Calculated properties

r2SCAN meta-GGA run on Rh3Cu (space group R-3m), (11-20) surface, 5.3 Å thick film finished: calculated band gap = 0.00 eV
r2SCAN meta-GGA run on TaPd6Zn (space group P4/mmm), neutral palladium vacancy (next to 8 Pd and 4 Zn), supercell size: 32 atoms finished: near-Fermi-level density of states (DOS, window half-width ≈ 0.4 eV) = 0.408 states/eV per atom
r2SCAN+SOC run on Ta4Mo (space group I4/mmm) finished: near-Fermi-level density of states (DOS, window half-width ≈ 0.2 eV) = 1.119 states/eV per atom
HSE06 hybrid DFT run on In4PAs3 (space group R-3m) finished: near-Fermi-level density of states (DOS, window half-width ≈ 0.2 eV) = 0.466 states/eV per atom
r2SCAN meta-GGA run on Ta2NbVN4 (space group P-6m2), carbon dopant on a nitrogen site (next to 3 Ta and 3 V), 1 of 16 replaced finished: calculated electronic gap between occupied and empty levels = 0.000 eV
HSE06 hybrid DFT run on CdHg4SeTe4 (space group Imm2), (010) surface, 9.1 Å thick film finished: ionization potential = 5.47 eV
DFT (PBEsol) run on Pt2Ni3Cu (space group P4/mmm) finished: lattice parameter along the a axis = 2.660 Å, cell parameter along the c axis = 10.34 Å, mass density = 14.30 g cm⁻³, average nearest-neighbor distance ⟨d_NN⟩ = 2.527 Å, average distance from Ni to its 12 nearest neighbors = 2.588 Å
DFT (PBEsol) run on Hf4C2AsTe (space group P-6m2), Ti substituting for Hf (site 1 of 2), 1 in 16 finished: near-Fermi-level density of states (DOS, window half-width ≈ 0.4 eV) = 0.346 states/eV per atom
MACE-MPA-0 (machine-learned potential) run on CoAg2Al2 (space group R3m), (11-20) surface, 8.4 Å thick film finished: E_surf = 0.91 J/m2
DFT (PBEsol) run on NiCu5Al6 (space group Cmmm), neutral Al vacancy (next to 6 Al, 6 Cu and 2 Ni), 36-atom cell finished: near-Fermi-level density of states (DOS, window half-width ≈ 0.4 eV) = 0.243 states/eV per atom
r2SCAN meta-GGA run on Mg3Zn8Al (space group R3m), tin dopant on an aluminum site, 1 of 4 replaced (remark: doubtful) finished: near-Fermi-level density of states (DOS, window half-width ≈ 0.4 eV) = 0.255 states/eV per atom
r2SCAN meta-GGA run on RuFeRhGa (space group F-43m), (110) surface, 4.2 Å film (remark: doubtful) finished: E_surf = 2.21 J/m2
r2SCAN+SOC run on Sn3Ge7Si6 (space group Cm), neutral Ge-on-Si antisite (site 6 of 6), 48-atom cell, from the pure elements (remark: doubtful: it includes the strain energy of another functional's geometry) finished: formation enthalpy = -0.08 eV
HSE06 hybrid DFT run on KLiZnTe2 (space group C2/m), (100) surface, 12.0 Å thick film finished: calculated band gap = 2.37 eV
BEEF-vdW run on Pt4Ag (space group R-3m), (10-11) surface, 9.5 Å film finished: workfunction = 5.50 eV
DFT (PBEsol) run on Sc4TaN5 (space group Immm) finished: E_form = -1.99 eV atom⁻¹
PET-OMAD-S+D3(BJ) (machine-learned potential) run on MgB7 (space group Imma) finished: E_form = -0.17 eV atom⁻¹
r2SCAN+SOC run on Y6C2PS3 (space group C2/m), (010) surface, 11.3 Å thick film finished: E_surf = 1.91 J/m2
DFT (PBEsol) run on AgCd (space group Pm-3m), (110) surface, 9.4 Å thick film (remark: doubtful: the cells may differ in a second way, such as a distortion that only some of them made, so their differences needn't come from the stated change) finished: workfunction = 4.45 eV
optPBE-vdW run on Fe3Co4NiB4 (space group Cm), manganese dopant on an iron site (next to 4 B, 5 Co, 3 Fe and 3 Ni), 1 of 9 replaced (remark: doubtful: it includes the strain energy of another functional's geometry) finished: substitution energy = -0.15 eV
DFT-LDA run on L12 NbRh3, (111) surface, 4.4 Å thick film finished: near-Fermi-level density of states (DOS, window half-width ≈ 0.2 eV) = 1.168 states/eV per atom
HISS run on Pd6Au5Al (space group Immm), (001) surface, 18.7 Å thick film finished: calculated band gap = 0.00 eV
optB86b-vdW run on Sr2Mg4SnGe3 (space group P-4m2), neutral magnesium vacancy (site 3 of 3), relative to the pure elements, supercell of 30 atoms (remark: doubtful: it includes the strain energy of another functional's geometry) finished: formation enthalpy = 0.53 eV
MACE-MPA-0 (machine-learned potential) run on WMoSi2C4 (space group P3m1) finished: atomic volume = 11.5 Å^3/atom